Cs<sub>2</sub>TeCl<sub>4</sub>I<sub>2</sub> [I4/m, no. 87] by vdW-DF3-opt1 => calculated lowest direct bandgap 1.740 eV